Formula; Symmetry; Case; Method; Net spin on the atom (in its Voronoi cell) [electrons]
diamond cubic Si; Fd-3m; C on Si's site next to a vacancy of Si, charge -1, spin 1/2, about Cs symmetry, nucleus: Si with 4 Si at 2.35 to 2.36 Å, 5.88 Å from the atom with the most spin; DD-PBE0 on HSE06 geometries; 0.016